Calculated properties

Calculations on an In atom (bonded to 5 O; 3.52 Å from the defect) at an O vacancy (charge 0; the missing O was bonded to 2 In and 1 Ga; nearest metals In at 1.6 Å, Ga at 1.7 Å, In at 2.2 Å, In at 3.1 Å and Zn at 3.5 Å) in amorphous In-Ga-Zn oxide (In:Ga:Zn = 3:1:1) with r²SCAN (remark: not checked against measurements; a learned potential made the glass; with the core hole its sign may differ) yield an initial-state In 1s binding-energy shift (relative to its element's mean in the defect-free film) of 0.02 eV and an initial-state In 1s binding-energy shift (relative to the same atom without the defect) of 0.15 eV.
Calculations on yttrium-doped HfO2 in the polar Pca2_1 phase, Y on 6.25% of cation sites with compensating V_O on 1.56% of O sites ((001) film with εxx = εyy = 0% in the film plane, one Hf30Y2O63 SQS supercell, homogeneous reversal, former spacer layers carrying the polarization afterwards and former polar layers acting as spacers) with r²SCAN+rVV10 yield a volume per cation site (at the transition state) of 33.49 Å³ and a calculated band gap (at the transition state) of 4.3 eV.
Calculations on Ru(CO)5 adsorbed on Al-terminated RuAl(100) precovered with 22.3 Ru per nm² (1.61 nm² cell) with rev-vdW-DF2 (remark: the program warned about an electronic state; an adsorbed state may be short-lived; it may split as it lands; the search may have missed a lower arrangement of the layer) yield a net Bader charge on the adsorbate of -0.80 e, a work function change on adsorption of 0.63 eV and a highest harmonic wavenumber of the adsorbate of 2047 cm-1.
With r²SCAN, we obtain for a Ru dopant on a Sn site (RuSn) in inverse spinel Zn2SnO4 [P4122, tetragonal] (remark: the spin is unsure) a local moment on the Ru atom (charge 0, in its PAW sphere) of 1.58 μB and a local moment on the Ru atom (charge -1, in its PAW sphere) of 0.87 μB.
With r²SCAN, we obtain for an O atom (bonded to 1 In, 1 Ga and 1 Zn; 2.95 Å from the defect) at an O vacancy (charge 0; the missing O was bonded to 2 In and 2 Zn; nearest metals In at 1.8 Å, In at 1.9 Å, Zn at 2.0 Å, Zn at 2.6 Å and Ga at 3.7 Å) in a-In–Ga–Zn–O with cation ratio In:Ga:Zn = 5:1:6 (remark: not checked against measurements; a learned potential made the glass; with the core hole its sign may differ) an initial-state O 1s binding-energy shift (relative to its element's mean in the defect-free film) of 0.51 eV and an initial-state O 1s binding-energy shift (relative to the same atom without the defect) of 0.24 eV.
With B3LYP-D4/C-PCM, we obtain for the Ge(OGeH3)2(OH)-OGeH3 cluster model of GeO2 at the intermediate of its aqueous Ge-O bond cleavage by HF with H3O⁺ (3 further explicit waters, etchant at 1 mol/L, its parts already together, associative path; at this point: adduct) a Ge-O distance (bond to the leaving group) of 1.963 Å, a Ge-F distance (new bond) of 1.880 Å and an angle between the new bond and the bond to the leaving group of 178 degrees.
Calculations on the reaction Si* + 2 AlCl3(g) → [2 Al in Si's place, with 2 Cl adsorbed]* + SiCl4(g) at a top Si atom (originally bonded to 4 O) on amorphous SiO2 at a free-OH density of 1.4 nm⁻² (1.45 nm² supercell) with HSE06-D3(BJ)//r²SCAN+rVV10 (remark: not checked against measurements; a state may be metastable; another Si also takes a fifth neighbour, which the equation doesn't show; one patch of a glass that a learned potential made; the site is in a strained three-membered ring; the surface is metastable, as it has a lower form) yield a reaction energy of the conversion of -2.61 eV.
Calculations on the band of the O-H stretch of OH bonded to three Rh (one mode per cell) at the reacting site after the step H2O → OH* + H* (H2O dissociates at a bond to H) on bare (111)-oriented Rh (1.0 nm² surface cell) with GGA-PBEsol (remark: the product may have lower forms) yield a mean length of the stretching bonds of 0.974 Å.
Calculations on an O atom (bonded to 2 Ga and 1 Zn at 1.84 to 2.02 Å) in amorphous Ga-Zn oxide (Ga:Zn = 2:1) (defect-free, quenched sample 7) with r²SCAN with semicore states (remark: such values missed their lab check; a learned potential made the glass) yield a quadrupole coupling C_Q of ¹⁷O of 6.29 MHz.
With HSE, we obtain for C on Si's site near the interface of SiO2 on 4H-SiC(11-20) (2.0 Å into the amorphous SiO2 from interface 2, at a site bonded to 1 C + 3 O) (remark: one site in one model; one charge is only metastable; includes a wider rearrangement of the stack; not converged with the cell's size; its depth differs with its charge; this method missed its lab check) a transition level above valence band of 4H-SiC (0/-1) of 3.26 eV, a transition level below conduction band of 4H-SiC (0/-1) of -0.13 eV, a transition level above valence band of amorphous SiO2 (0/-1) of 5.41 eV, a transition level below conduction band of amorphous SiO2 (0/-1) of 2.06 eV, a transition level above valence band of 4H-SiC (-1/-2) of 3.15 eV and a transition level below conduction band of 4H-SiC (-1/-2) of -0.01 eV.
With LAK on r²SCAN geometries, we obtain for an O atom (bonded to 2 In and 2 Zn; 2.81 Å from the defect) at interstitial H (charge -1; as H on metal; nearest metals In at 1.8 Å, In at 1.8 Å, In at 3.2 Å, In at 3.5 Å and In at 3.6 Å) in amorphous indium zinc oxide with an atomic In:Zn ratio of 2:1 (remark: such values missed their lab check; a learned potential made the glass; usually not the lowest form at this charge; includes a lasting rearrangement of the glass) a quadrupole coupling C_Q of ¹⁷O of 3.66 MHz.
Calculations on one Li adatom on freestanding perfect 1H-MoS2 monolayer with the in-plane lattice expanded by 6% biaxially with rev-vdW-DF2 on r²SCAN+rVV10 geometries (remark: not checked against measurements; assumes that the spin changes freely) yield a barrier to pass through the sheet from where it lands of 3.20 eV.
With r²SCAN+rVV10, we obtain for V/V(110), single adatom (remark: this method missed its lab check on barriers; functionals disagree on its spin; the slab's magnetism may be an artefact) a hopping diffusion barrier in the easiest direction of 0.125 eV.
With RPBE at r²SCAN's lattice, we obtain for the Zr-Si pair (ZrLa–SiLa) in hexagonal La2O3 [P-3m1, trigonal] (charge +2, C1 but nearly Cs symmetry, local vibrational mode: the highest of 4 found about its light atoms, mainly a stretch of O-Si) (remark: its lab check passed, but had no case like this) a harmonic wavenumber of 857 cm-1.
Calculations on substitutional Co–V_Rh pair diffusion along the Σ3 (111)[1-10] symmetric tilt grain boundary in CsCl-type RhAl with r²SCAN (remark: not checked against measurements; a path might leave an antisite behind; may depend on the cell's width) yield a migration barrier (along [1-10]) of 2.28 eV, a migration barrier (along [11-2]) of 2.28 eV, a migration barrier in the easiest direction minus the bulk's of -1.35 eV and a migration barrier in the easiest direction minus the bulk's, plus the segregation energy of -1.55 eV.
Calculations on the reaction SiCl4* → SiCl3* + Cl* on Co/Si-terminated CoSi(100) precovered with 1.9 (Cp) per nm² (1.56 nm² cell) with r²SCAN+rVV10//rev-vdW-DF2 (remark: the same calculation in rev-vdW-DF2 missed its lab check on clean surfaces' barriers; DFT didn't follow the whole path; the slab's lower magnetic state isn't used) yield an activation barrier from the adsorbed reactant of 0.43 eV.
With transition-state theory on rev-vdW-DF2//r²SCAN+rVV10, we obtain for the etch step (*C)Si(OH)3 + H2O(g) → *CH + Si(OH)4(g) (H2O breaking the last Si-C back bond; once the site has reacted with 2 H2O) on hydrogen-terminated 4H-SiC(0001) with one Si-H bond per top-layer Si atom (cell area 0.98 nm²) (remark: r2SCAN+rVV10 missed its lab check on barriers; on the hexagonally stacked one of this polytype's two terraces) a log10 of the rate of crossing the barrier in s⁻¹ (from the gas at 1 Torr, per free site, 25 °C) of -15.6, a log10 of the rate of crossing the barrier in s⁻¹ (from the gas at 1 Torr, per free site, 250 °C) of -8.0, a log10 of the rate of crossing the barrier in s⁻¹ (from the gas at 1 Torr, per free site, 600 °C) of -3.9, a log10 of the rate constant of crossing the barrier in s⁻¹ (from the adsorbed state, 25 °C) of -13.1, a log10 of the rate constant of crossing the barrier in s⁻¹ (from the adsorbed state, 250 °C) of -2.2 and a log10 of the rate constant of crossing the barrier in s⁻¹ (from the adsorbed state, 600 °C) of 3.6.
With binary-encounter-Bethe (BEB) theory on G0W0 levels//ωB97X-D3(BJ), we obtain for gaseous SnH3F (name: fluorotrihydridotin) (remark: not checked against measurements) an electron energy at the peak of the ionization cross section of 78 eV.
Calculations on O trapped at a vacancy of Ti in RuTi [Pm-3m] (O next to 1 Ru and 4 Ti, one Ru atom moved from its own site to a site of Ti) with r²SCAN yield a vibrational energy ħω of O in the fixed host (lowest of three modes) of 52 meV, a vibrational energy ħω of O in the fixed host (middle of three modes) of 58 meV and a vibrational energy ħω of O in the fixed host (highest of three modes) of 66 meV.
Calculations on a random distribution of Ni on the Ru sublattice of hexagonal Ru [P63/mmc, hexagonal] (concentration of 3.1 per 100 host sites) with GGA-PBEsol yield a density of states at the Fermi level of 0.88 states/(eV atom).
With r²SCAN ΔSCF, we obtain for an O atom (bonded to 3 Hf at 2.04 to 2.13 Å; 2.0 Å from the defect's centre; 3.5 Å into the amorphous HfO2 from the electrode's outer plane) at interstitial H (1.6 Å into the amorphous HfO2 from the electrode's outer plane) in a stack of metal-insulator-metal stack (amorphous HfO2, TiN(001) electrodes) (remark: atoms' shifts narrowly missed their lab check; one small model of the interface; the stack has a lower, rebuilt form; includes a wider rearrangement of the stack; atoms move off their sites; the oxide's binding energies are probably too high) a core-level O 1s binding energy (from the Fermi level, calibrated to one measured line) of 531.06 eV.
With ωB97M-V/SMD//B3LYP-D4, we obtain for the oxidation of the Si–H bond of Si(OH)3-H in aqueous H2O2/HF solution (1 mol dm⁻³ preassociated etchant, 3 further water molecules treated explicitly, oxidation in more than one elementary step) (remark: this method missed its lab check) an electronic energy of the reactant complex relative to the separated reactants of -45.0 kJ/mol, an electronic energy of the first transition state relative to the separated reactants (Si-O forms and H transfer) of 15.6 kJ/mol, an electronic energy of the intermediate relative to the separated reactants (adduct) of 6.4 kJ/mol, an electronic energy of the second transition state relative to the separated reactants (H-O forms, Si-H breaks, O-O breaks and H transfer) of 65.9 kJ/mol and an electronic energy of the product complex relative to the separated reactants of -525.1 kJ/mol.
With HSE06+D3(BJ), we obtain for an O vacancy with added H near the interface of amorphous HfO2 on monolayer MoS2 (depth in a-HfO2 = 1.1 Å, relative to interface 1) (remark: one site in one model; a metastable level; the passivant doesn't stay bonded at the defect; includes a wider rearrangement of the stack; a broken-symmetry spin state; its depth differs with its charge; this method missed its lab check) a transition level above valence band of monolayer MoS2 (0/-1) of 1.71 eV.
With ωB97X-D3(BJ), we obtain for the gas-phase ligand exchange Ru(Me-amd)2(CO)2 + BCl3 → Ru(Me-amd)Cl(CO)2 + BCl2N(C(CH3)(NCH3))(CH3) (Me-amd: N,N'-dimethylacetamidinate) a transition-state entropy at 298 K and 1 bar (relative to the separated reactants, singlet path, step 1 of 2) of -218.9 J/(mol K) and a zero-point contribution to the transition-state enthalpy (relative to the separated reactants, singlet path, step 1 of 2) of 10.0 kJ/mol.